Calculated properties

Cu2CdSnS2Se2 in Fmm2, no. 42 | evGW0@r²SCAN | computed band gap E_g: 0.4 eV
Cu4AgGa in Cmmm | HSE06 (remark: without LO-TO splitting) | top zone-centre optical mode: 214 1/cm